Simulation summary

HfZrC [No. 31] was studied in r2SCAN+SOC, where its formation energy equals -0.73 eV/atom. Ba₄PoTe₃ [No. 221] was studied in HSE06, where its computed band gap equals 2.25 eV. Cu₂CdSnS₂Se₂ [No. 5] (biaxially strained by +1.5% in the (001) plane) was studied in HSE06, where its computed smallest direct gap equals 0.886 eV, its energy relative to the unstrained cell equals 2.694 meV/atom and its mean in-plane stress, positive in tension equals 1.240 GPa. Ca₂LaP₂ [No. 166] was studied in rVV10, where its computed band gap equals 0.00 eV. Within PBEsol, Mg₃Au₂Ag₃ [No. 189] (remark: without LO-TO splitting) is found to have a highest zone-center phonon of 289 cm-1. Within r2SCAN, Fe2Ni3 [I4/mmm] is found to have a lowest optical phonon at the zone centre (negative if imaginary) of 119.6 cm⁻¹. GaBPSb [No. 24] was studied in HSE06, where its computed smallest direct gap equals 0.769 eV. ordered Hf₀.₅Zr₀.₅B [No. 123] (in the unit cell of HfZrC₂) was studied in PBEsol, where its density of states within about 0.2 eV of the Fermi level equals 0.501 states/eV per atom and its mean Fermi velocity equals 7.008 10⁵ m/s. Ba3Zn2P4 [C2/m] was studied in r2SCAN, where its formation energy equals -1.02 eV/atom. PtNiGe₂Si₂ [No. 166] (uniaxial strain ∥ [0001]: +2.4%) was studied in MACE-MPA-0 (machine-learned potential) (remark: without LO-TO splitting), where its highest zone-center phonon equals 254 cm-1. ScTaN₂O [No. 26] (in the unit cell of YTaN₂O) was studied in PBEsol, where its lowest optical phonon at the zone centre (negative if imaginary) equals 15.35 cm⁻¹, its mean electronic relative permittivity equals 8.971 and its long-wavelength refractive index (mean over directions) equals 2.995. Within PBEsol, LaLu₂Ga₂ [No. 69] is found to have a volume of 25.1 Å³/atom.